First-principles data

* rhombohedral Cd2HgBeS4 [R3m]: GGA-PBEsol CBM effective mass 0.12 m_e
* InZr2Ti [P4/mmm]: DFT-LDA volume per atom 20.1 Å^3/atom